Computed values

tetragonal Ag₄CuI₄Br (space group I4̄)
functional: r2SCAN+rVV10
net magnetization: 0.00 μB/atom

orthorhombic La₂Te₂S (space group Cmc2₁)
functional: r2SCAN+rVV10
net magnetization: 0.00 μB/atom

monoclinic LiAlSi₃O₈ (space group C2)
functional: r²SCAN
net magnetization: 0.00 μB/atom

TaNbS6 (space group Pm)
functional: rev-vdW-DF2
net magnetization: 0.00 μB/atom

rhombohedral BiH₃F₆ (space group R3)
functional: HSE
net magnetization: 0.00 μB/atom

HBO2 (space group P212121)
functional: GGA-PBEsol
net magnetization: 0.00 μB/atom

RbAlS2 (space group C2/c)
functional: HSE
net magnetization: 0.00 μB/atom

orthorhombic FeInN₂ (space group Pna2₁)
functional: r²SCAN
net magnetization: 0.00 μB/atom

Li4H3F (space group P3m1)
functional: r²SCAN
net magnetization: 0.00 μB/atom

rhombohedral Sr₃Bi₂O₃Te₃ (space group R3m)
functional: r2SCAN+rVV10
net magnetization: 0.00 μB/atom

Ra2MgCl6 (space group Fm-3m)
functional: HSE
net magnetization: 0.00 μB/atom

In2SiF6 (space group P-3m1)
functional: r2SCAN+rVV10
net magnetization: 0.00 μB/atom

cubic LiZrIrPt (space group F4̄3m)
functional: r²SCAN
net magnetization: 0.00 μB/atom

ZnThN2 (space group Cmc21)
functional: r2SCAN+rVV10
net magnetization: 0.00 μB/atom

Mg3In2As4 (space group P-43m)
functional: rev-vdW-DF2
net magnetization: 0.00 μB/atom

orthorhombic Ba₂Sr₂SnTe₅ (space group Imm2)
functional: r2SCAN+rVV10
net magnetization: 0.00 μB/atom

tetragonal YbGa₄ (space group I4/mmm)
functional: r²SCAN
net magnetization: 0.00 μB/atom

rocksalt MgO
functional: HSE
net magnetization: 0.00 μB/atom

orthorhombic ErSc₃O₆ (space group Ibca)
functional: GGA-PBEsol
remark: 4f moments left out
net magnetization: 0.00 μB/atom

tetragonal LiSrNi₄P₄ (space group P4/mmm)
functional: r²SCAN
net magnetization: 0.00 μB/atom

tetragonal CsRhGe (space group P4/nmm)
functional: r2SCAN+rVV10
net magnetization: 0.00 μB/atom

tetragonal Mg₂Co₃Al₂ (space group I4/mmm)
functional: r²SCAN
net magnetization: 0.00 μB/atom

hexagonal Li₂Sb (space group P6̄2m)
functional: r²SCAN
net magnetization: 0.00 μB/atom

trigonal Ca₂GaSi₃ (space group P3m1)
functional: r2SCAN+rVV10
net magnetization: 0.00 μB/atom

orthorhombic CuInHfS₃ (space group Cmcm)
functional: GGA-PBE
net magnetization: 0.00 μB/atom

Cr3Si-type Mo₃Sn
functional: r²SCAN
net magnetization: 0.00 μB/atom

CaCN2 (space group P63/mmc)
functional: r²SCAN
net magnetization: 0.00 μB/atom

rhombohedral KLiPb₂Te₃ (space group R3m)
functional: r²SCAN
net magnetization: 0.00 μB/atom

orthorhombic Y₂AlSi₂ (space group Immm)
functional: GGA-PBE
net magnetization: 0.00 μB/atom

Ti3Se3S (space group P63/m)
functional: r²SCAN
net magnetization: 0.00 μB/atom

orthorhombic Nb₆Cu₄Ga₃ (space group P2₁2₁2₁)
functional: r²SCAN
net magnetization: 0.00 μB/atom

LiMnTe2 (space group P3m1)
functional: r²SCAN
remark: the magnetic order is undecided
net magnetization: 1.03 μB/atom